When Y2Ag5Si2 [P4/mmm] is calculated with r2SCAN+rVV10, the calculated bandgap energy is 0.00 eV.